Within rSCAN, InAsO4 (#63) (remark: doubtful: it includes the strain energy of another functional's geometry) is found to have an E_form of -1.62 eV/atom. In experiments on InAsO4 (phase not stated), the formation enthalpy is -233.8 kcal/mol (298 K).

SnGeSi4 (#156) (under uniaxial strain of -1.5% in the [1-100] direction) was studied in DFT-PBE, where its unit cell dimension a equals 3.996 Å, its cell length c equals 9.940 Å, its density ρ equals 3.634 g/cm³, its mean nearest-neighbour distance equals 2.419 Å, its shortest center-to-vertex distance in the Sn coordination polyhedron equals 2.528 Å and its distance from tin to the furthest atom in its first coordination sphere equals 2.622 Å.

Ti4CN3 (#65) ((100) biaxial strain, ε∥ = +1%, ε⊥ = 0) was studied in AM05, where its mean density of states in a window of roughly ±0.2 eV centred on EF equals 0.362 states/eV per atom, its E(ε) − E(0) equals 4.301 meV/atom and its mean in-plane stress σ∥ (positive = tensile) equals 6.736 GPa.

Cs3RbFe2O5 (#15) was studied in PBE+U, where its unit cell dimension a equals 7.427 Å, its lattice parameter b equals 18.22 Å, its cell length c equals 7.826 Å and its conventional unit-cell parameter β equals 106.1 deg.

Within PET-OMAD-S (machine-learned potential), Ca2Cd3Si (#166) (remark: without LO-TO splitting) is found to have a highest Γ-point phonon frequency of 238 cm-1.

Within rev-vdW-DF2, Ca2SnPI3 (#123) is found to have a theoretical band-gap energy of 0.00 eV.

FeNbO4 (#22) was studied in DFT-PBE, where its unit cell dimension a equals 5.465 Å, its lattice parameter b equals 5.466 Å, its cell length c equals 10.08 Å, its density ρ equals 4.691 g/cm³ and its mean nearest-neighbour distance equals 1.983 Å.

In7GaTe4Se4 (#6) was studied in r2SCAN+D3(BJ), where its unit cell dimension a equals 7.168 Å, its lattice parameter b equals 4.143 Å, its cell length c equals 17.33 Å, its density ρ equals 5.485 g/cm³, its mean nearest-neighbour distance equals 2.682 Å and its conventional unit-cell parameter β equals 90.30 deg.

La2CoTiO6 (#225) was studied in LDA (VWN), where its net spin moment equals 0.10 μ_B/atom.

Within DFT-r2SCAN, Li7Mn4IrO12 (#5) is found to have a theoretical band-gap energy of 0.57 eV.

InNbO4 (Cmmm) (+3.6% biaxial strain in the (010) plane, other dimensions held) was studied in DFT-PBE, where its theoretical lowest direct bandgap equals 1.811 eV.

Within DFT-r2SCAN, SrCaSn2O6 (Fm-3m) is found to have a mean atomic volume of 13.2 Å^3/atom.